Crystal; Case; Functional; Remark; Mean length of the stretching bonds [Å]; Cartesian force constant between the bond's two atoms (along the bond) [eV/Å²]; Share of the named motion in the band [%]
α-cristobalite SiO2(101) with 4.9 single silanols per nm²; "band of the Mo-N stretch of N bonded to C and Mo (mixed with the C-N stretch of N bonded to C and Mo; rock of CH3 bonded to C; one mode per cell) at the reacting site after the step O-H* + Mo(NtBu)2(NMe2)2 → O-Mo(NtBu)2(NMe2)* + HNMe2, 1.6 nm² cell"; r2SCAN+rVV10; the product may have lower forms; 1.776; 33.7; 47